Simulation summary

According to PBE0-D3(BJ)/SMD//B3LYP-D4, the wet-etch step in which aqueous OH⁻ breaks the Ge-O bond of the SiGe oxide model Ge(OH)3-OSi(OH)3 (3 additional explicit water molecules, 1 M etchant, associative mechanism) (remark: this method missed its lab check; the change with temperature is unreliable) has a log10 of the Eyring rate per bond in s⁻¹ (80 °C, 1 mol/L of etchant) of 8.8. According to ωB97X-D3(BJ), gaseous Zn(CH3)Cl has a dipole moment of 2.49 D. According to HSE06, the Ti-for-In substitution in the near-interface region of an a-Al2O3/bixbyite In2O3(001) stack (distance to interface 1: 3.7 Å, bixbyite In2O3 side) (remark: one site in one model; shallow levels aren't counted) has a stable charge across the gap of bixbyite In2O3 of 1 e. According to PBEsol, the solute Al on the (111) surface of Cu (Fm-3m) (unreconstructed, with the B step (close-packed, with a triangular microfacet), on the vicinal (332) surface with terraces 11.7 Å wide, one Al per 7.6 Å of step, with Al in place of a step-edge Cu atom) (remark: converged only to about 0.04 eV) has a change in the work function from the clean surface's of 0.04 eV. According to PBEsol on r2SCAN+rVV10 geometries, a free-standing (001) film of 6 cation layers cut from monoclinic (P21/c) HfO2 (2×1 cell, bare, doped with 2 Al for Hf and 1 O vacancy per 53 Å² cell, dopants in the second cation layer) (remark: not checked against measurements) has a solution energy (taking up corundum and giving off monoclinic HfO2) of 0.944 eV per Al and a change on doping in the vacuum-level step (face near the dopants minus far face) of -0.10 eV. At the RPBE on r2SCAN+rVV10 geometries level, one Ir atom on free-standing monolayer 1T-TiS2 with one S vacancy in the upper face (remark: not checked against measurements; assumes that the spin changes freely) shows a barrier to pass through the sheet from where it lands (from above) of 1.11 eV and a barrier to pass through the sheet from where it lands (from below) of 1.60 eV. According to r2SCAN on HSE06 geometries, a missing Ge atom (v_Ge) in rutile germania (charge -3, spin 1/2, about C1 symmetry, nucleus: O with 2 Ge at 1.77 to 1.78 Å, 2.79 Å from the atom with the most spin) (remark: in a test radical the isotropic part was over 25% off the all-electron value) has an isotropic ¹⁷O hyperfine coupling a of -11.5 MHz and an axial ¹⁷O hyperfine coupling b (A∥ = a + 2b) of -6.69 MHz. According to PBEsol on HSE06 geometries, the model's only Al atom bonded to six O in the amorphous Al2O3 in a stack of ZrO2 on Al2O3 (both amorphous) (remark: atoms' shifts narrowly missed their lab check; one small model of the interface; the frozen core made Al's shifts 12% off in test molecules) has an initial-state Al 2p binding-energy shift (relative to the mean line inside the amorphous Al2O3) of -0.01 eV. According to r2SCAN-D4//ωB97X-D3(BJ), the Li–I bond in gas-phase LiI (remark: not checked against measurements) has a bond dissociation energy at 0 K of 3.47 eV. According to LC-ωPBE-D3(BJ)/SMD//B3LYP-D4, the aqueous cleavage of the Si-O bond of Si(OH)3-OH by H2SO4 (3 further explicit waters, etchant at 1 mol/L, its parts already together, associative path) (remark: this method missed its lab check) has a Gibbs energy barrier at 25 °C (largest rise from the reactants or any minimum reached first) of 52.8 kJ/mol and a log10 of the Eyring rate per bond in s⁻¹ (25 °C, 1 mol/L of preassociated etchant) of 3.5. According to r2SCAN with HSE06 band edges, W on the B site (W_B) in zinc-blende boron nitride (growth conditions chosen to minimise the dopant's formation energy, chemical potentials of 0 eV (W) and -1.6 eV (B) referenced to the elements) (remark: not converged with the cell's size; the defect may not keep this charge in a larger cell; not checked against measurements) has a formation energy with Fermi level at valence band top (charge -2) of 23.83 eV. At the r2SCAN level, an In atom (neighbours O at 2.10, 2.21, 2.25 and 2.32 Å; H at 1.75 Å; nearest metal Ga at 3.06 Å; 1.75 Å from the defect) at interstitial H (charge -1; as H on metal; nearest metals In at 1.7 Å, In at 2.1 Å, Zn at 2.9 Å, Ga at 3.0 Å and In at 3.1 Å) in non-crystalline In–Ga–Zn oxide with [In]:[Ga]:[Zn] = 4:2:3 (remark: such values missed their lab check, which had only other elements; a learned potential made the glass; usually not the lowest form at this charge) shows a quadrupole coupling C_Q of ¹¹⁵In of -432 MHz and a field-gradient asymmetry η of 0.34.